Calculated properties

pyrochlore cadmium pyroantimonate was studied in HSE06@PBE, where its calculated E_g (direct) equals 1.972 eV.